DFT results

- trigonal Cr2WAlN4 (P3m1): DFT (PBE) (remark: doubtful) calculated energy band gap 0.00 eV
- orthorhombic Sb4Se3Te3 (Pmn2_1), biaxially strained by -0.5% in the (010) plane: HSE06@PBE (remark: doubtful: the k-points may have missed a band edge, or a crossing of bands) calculated energy band gap 0.63 eV [experiment: unstrained Sb2Se1.5Te1.5 (alloy): optical gap = 0.09 eV (optical properties)]
- monoclinic Ta3W2C5 (C2/m), in the Ta3Nb2C5 lattice: MS2 calculated energy band gap 0.00 eV
- RbCdF3 (Pm-3m), -2.25% biaxial strain in the (110) plane: r2SCAN meta-GGA calculated energy band gap 3.75 eV